DFT results

Task: estimate the SevenNet-0 (machine-learned potential) result for CrB (space group Pnma).
Answer: lowest optical-branch frequency at the BZ center (negative for an imaginary mode) 169.1 1/cm

Task: estimate the PBEsol result for monoclinic Zn2Ge2P3Sb (space group C2, no. 5) (uniaxial strain ∥ [010]: -3.6%, transverse dimensions constant).
Answer: theoretical energy gap 0.59 eV

Task: estimate the PET-MAD-S 1.6 (machine-learned potential) result for orthorhombic GaRhS (space group Pmn21, no. 31) (uniaxial [010] strain of -2%).
Answer: lowest optical-branch frequency at the BZ center (negative for an imaginary mode) 88.36 1/cm

Task: estimate the PBEsol result for Ba2Sn3O8 (space group C2/m).
Answer: compression modulus 103 GPa

Q: What does TM give for Ni2CuZn4 (space group I4/mmm)?
A: The density of states within about 0.2 eV of the Fermi energy is 0.333 states/eV per atom.

Task: estimate the HSE06 result for orthorhombic GaCuAu4 (space group Cmmm, no. 65).
Answer: density of states within about 0.2 eV of the Fermi energy 0.250 states/eV per atom

Task: estimate the HSE06 result for tetragonal Ru2Si (space group I4/mmm, no. 139) (fixed Pt2Si cell).
Answer: theoretical energy gap 0.00 eV

In the lab, unstrained GeTe (rhombohedral, R3m) shows a highest zone-centre phonon of 140 cm⁻¹ (A1 mode, Raman).
Q: What does PBEsol give for alpha-GeTe (space group R3m, no. 160) (+0.75% [0001]/[1-100] shear strain) (remark: without LO-TO splitting)?
A: The maximum zone-center phonon frequency (no LO-TO splitting) is 120 1/cm.